According to PBE, MgSbF$_{5}$ (P2$_{1}$/c) ((010) plane strained biaxially by +1.6%, remaining dimensions unchanged) has a hole effective mass m$_{h}$* harmonically averaged over directions of 3.342 m_0, a strain energy E$_{s}$ of 1.140 meV/atom and a direction-averaged in-plane stress σ$_{ip}$ (positive for tension) of 1.366 GPa.
At the PBEsol level, MgZnW$_{2}$O$_{8}$ (P2) (uniaxially strained by -0.5% along [001]) shows a hole effective mass m$_{h}$* harmonically averaged over directions of 2.314 m_0, a strain energy E$_{s}$ of 0.211 meV/atom and a uniaxial stress (tension positive) of -1.057 GPa.
According to rev-vdW-DF2, In2SeS (P-6m2) (+1% biaxial strain in the (0001) plane) (remark: doubtful: the gap is so narrow that the bands may be inverted) has a hole effective mass m$_{h}$* harmonically averaged over directions of 0.083 m_0.
According to LDA, SiGe (P$\bar{3}$m1) has a hole effective mass m$_{h}$* harmonically averaged over directions of 0.199 m_0.
At the vdW-DF-cx level, Cs2PbSnCl6 (P4/mmm) (+1.5% shear strain between [110] and [001]) shows a hole effective mass m$_{h}$* harmonically averaged over directions of 0.155 m_0.
At the PBE level, AgScF$_{4}$ (R$\bar{3}$m) (remark: doubtful) shows a hole effective mass m$_{h}$* harmonically averaged over directions of 5.001 m_0.
At the RPBE level, NbVO5 (Cm) (-3.6% biaxial strain in the (001) plane) (remark: doubtful) shows a hole effective mass m$_{h}$* harmonically averaged over directions of 2.001 m_0.
According to r2SCAN+D3(BJ), Cd3MgS2Se2 (Cmm2) has a hole effective mass m$_{h}$* harmonically averaged over directions of 0.427 m_0.
According to WC, corundum-type indium oxide (R$\bar{3}$c) (+4.5% shear, axes [1$\bar{1}$00] and [0001]) (remark: doubtful) has a hole effective mass m$_{h}$* harmonically averaged over directions of 1.554 m_0.
According to r²SCAN, PbSi$_{2}$N$_{4}$ (I$\bar{4}$2d) (remark: doubtful) has a hole effective mass m$_{h}$* harmonically averaged over directions of 3.248 m_0.
According to TPSS, BaCa$_{2}$Ti$_{3}$O$_{9}$ (Cmmm) (remark: doubtful) has a hole effective mass m$_{h}$* harmonically averaged over directions of 1.158 m_0.
According to PBE+U, Ba2ZrTiO6 (P4/mmm) (at 8 GPa) (remark: doubtful) has a hole effective mass m$_{h}$* harmonically averaged over directions of 1.221 m_0.
At the PBE level, MgTa2O6 (P42/mnm) shows a hole effective mass m$_{h}$* harmonically averaged over directions of 1.916 m_0.
According to PBE, Sc$_{2}$Ge$_{2}$Se$_{5}$ (P$\bar{3}$m1) has a hole effective mass m$_{h}$* harmonically averaged over directions of 0.600 m_0.
At the r²SCAN level, MgZn$_{3}$O$_{4}$ (Cc) ((001) biaxial strain, ε = -2%) shows a hole effective mass m$_{h}$* harmonically averaged over directions of 0.807 m_0, a strain energy E$_{s}$ of 5.552 meV/atom and a direction-averaged in-plane stress σ$_{ip}$ (positive for tension) of -3.617 GPa.
According to PBEsol, InAl$_{7}$N$_{8}$ (P4/mmm) ((001) plane strained biaxially by +3%, remaining dimensions unchanged) has a hole effective mass m$_{h}$* harmonically averaged over directions of 0.462 m_0, a strain energy E$_{s}$ of 25.75 meV/atom and a direction-averaged in-plane stress σ$_{ip}$ (positive for tension) of 14.27 GPa.
According to WC, a sheet of SnBiSbTe$_{4}$ (ε$_{biax}$ = +3% in plane) has a hole effective mass m$_{h}$* harmonically averaged over directions of 0.388 m_0, a strain energy E$_{s}$ of 12.34 meV/atom and a mean in-plane stress (σ$_{xx}$ + σ$_{yy}$)/2 (negative in compression) of 2.719 N/m.
According to PBE, gallium arsenide (GaAs) has a hole effective mass m$_{h}$* harmonically averaged over directions of 0.072 m_0. Experiment gives it a hole mass of 0.5 m_e (averaged).
At the PBEsol level, titanium orthosilicate (TiSiO$_{4}$) (Cmmm) shows a hole effective mass m$_{h}$* harmonically averaged over directions of 1.837 m_0.
According to rev-vdW-DF2, Ge4SSe3 (Pm) (-0.5% uniaxial strain along [001]) (remark: doubtful) has a hole effective mass m$_{h}$* harmonically averaged over directions of 0.483 m_0.
At the PBE level, MgNiF4 (Cmmm) (remark: doubtful) shows a hole effective mass m$_{h}$* harmonically averaged over directions of 8.359 m_0.
At the r2SCAN+D3(BJ) level, wurtzite aluminum phosphide shows a hole effective mass m$_{h}$* harmonically averaged over directions of 0.457 m_0.
According to PBE, Ga$_{3}$AlPAs$_{3}$ (Cm) has a hole effective mass m$_{h}$* harmonically averaged over directions of 0.120 m_0.
At the r²SCAN level, CdMnSe$_{2}$ (Cm) ([001] axis strained by +2.25%, remaining dimensions unchanged) (remark: doubtful) shows a hole effective mass m$_{h}$* harmonically averaged over directions of 0.445 m_0.